{"compound": "bixbyite indium(III) oxide", "system": "Al_In-Mo_In pair, charge +1, spin 1, on the In site with 6 O at a mean 2.18 Å and the In site with 6 O at a mean 2.19 Å, about C1 symmetry, nucleus: In with 6 O at 2.13 to 2.28 Å, 3.31 Å from the atom with the most spin", "method": "HSE06", "¹¹⁵In nuclear quadrupole coupling constant [MHz]": -132, "η_EFG": 0.84, "spin density integrated over the atom's Voronoi cell [electrons]": 0.007, "PAW-sphere s spin population of the atom [electrons]": 0.006, "spin-up minus spin-down p occupation in the atom's PAW sphere [electrons]": 0.001}